Simulation summary

* O vacancy with 2 N in place of 2 O beside it near the interface of amorphous Al2O3 on β-Ga2O3(-201), 1.1 Å from interface 1 on the amorphous Al₂O₃ side: TASK (remark: one site in one model; one charge is only metastable; involves a charge at which two N have bonded as N2 or its anion; the defect moves or rebonds away from this site; includes a wider rearrangement of the stack; the same calculation in HSE06 missed its lab check) Fermi-level position of the +3/+2 charge-state crossover above the β-Ga₂O₃ VBM -0.63 eV